Calculated properties

r2SCAN+rVV10 predicts that Hf0.5Zr0.5O2:Y (6.25 cat%) in the monoclinic P21/c phase with compensating V_O on 1.56% of sites (polar-phase (001) in-plane lattice, ε∥ = +1%, this phase in its lowest-energy epitaxial orientation, single quasirandom Hf15Zr15Y2O63 supercell) has an ECN of O of 3.4 and an average bond distance of O to its bonded neighbors of 2.143 Å.
r2SCAN+rVV10 gives oxygen-deficient antipolar Pbca HfO2 with cation fractions of 3.12% Al and 3.12% Gd compensated by vacancies at 1.56% of the oxygen positions (0 GPa, Hf30AlGdO63 quasirandom supercell, single configuration) an ECN of O of 3.4 and an average bond distance of O to its bonded neighbors of 2.122 Å.